First-principles data

- H$_2$ adsorbed on a (211) rhodium surface already carrying 2.2 acetylacetonate groups per square nanometer, 1.78 nm² cell, acac: acetylacetonate: rev-vdW-DF2 (remark: it may split as it lands) shortest bond from adsorbate H to surface Rh 1.69 Å, H-H bond length within the adsorbate 0.91 Å
- adsorbed H$_2$ on RhAl(110) (mixed Al/Rh termination, N(CH$_3$)$_2$ precoverage 3.0 nm⁻²), 1.01 nm² cell: rev-vdW-DF2 (remark: it may split as it lands) shortest bond from adsorbate H to surface Rh 1.70 Å, H-H bond length within the adsorbate 0.94 Å